First-principles data

[DFT (r2SCAN)] FeCu₃S₈ (R3̄, #148): enthalpy of formation = -0.26 eV per atom
[DFT (r2SCAN)] Zn₄Cu₂Sr₃ (P6̄m2, #187): enthalpy of formation = -0.17 eV per atom
[DFT (r2SCAN)] EuAu2Ge2 (I4/mmm): enthalpy of formation = -0.54 eV per atom
[DFT (r2SCAN)] RhSi₂ (Cmce, #64): enthalpy of formation = -0.49 eV per atom
[DFT (r2SCAN)] AlCu₂Pd₄ (P1, #1): enthalpy of formation = -0.37 eV per atom
[DFT (r2SCAN)] CoMnNbTi (F4̄3m, #216): enthalpy of formation = -0.15 eV per atom
[r²SCAN+rVV10] Sr3CrAs3 (Cmce): enthalpy of formation = -1.10 eV per atom
[DFT (r2SCAN)] TiCa₂Na₄P₄ (Cc, #9): enthalpy of formation = -0.97 eV per atom
[DFT (r2SCAN)] In₂Mg₃Ba₂ (C2/m, #12): enthalpy of formation = -0.32 eV per atom
[r²SCAN+rVV10] C₁₆H₁₃NO₅S₂Se (P2₁, #4): enthalpy of formation = -0.22 eV per atom
[r²SCAN+rVV10] UMgTl₂Se₄ (P2/m, #10): enthalpy of formation = -1.12 eV per atom
[r²SCAN+rVV10] Pb₃As₂Se₆ (P3̄, #147): enthalpy of formation = -0.38 eV per atom
[r²SCAN+U] NaLi2NpBr6 (R3): enthalpy of formation = -1.81 eV per atom
[DFT (r2SCAN)] CoNiPd2As2 (Ibam): enthalpy of formation = -0.30 eV per atom
[DFT (r2SCAN)] AuRhLa₄ (P4/mcc, #124): enthalpy of formation = -0.54 eV per atom
[DFT (r2SCAN)] ZnRhTi (P4mm, #99): enthalpy of formation = -0.58 eV per atom